Computed values

Sc2 Y1 Zn3 (space group P4/mmm); r2SCAN; EFG tensor eigenvalue Vzz for Y -3.05 ×10²¹ V/m²; Y quadrupolar asymmetry parameter ηQ 0.00; EFG tensor eigenvalue Vzz for Sc 0.38 ×10²¹ V/m²; Sc quadrupolar asymmetry parameter ηQ 0.00; magnitude of e²qQ/h at the Sc site 2.00 MHz; max. NQR freq. (Sc) 0.428 MHz
CaYCuS3 (space group Cmcm); HSE06; calculated Eg 2.18 eV